Simulation summary

compound, space group, system, method, N↑ − N↓ in the atom's Voronoi cell [electrons]
3C-SiC, F-43m, "Mn on Si's site, 3C polytype, charge 0, spin 3/2, about Cs symmetry, nucleus: Si with 4 C at 1.88 to 1.89 Å, 3.09 Å from the atom with the most spin, mean of 2 alike, the lower in isotropic coupling's size of 2 such", PBEsol on HSE06 geometries, 0.016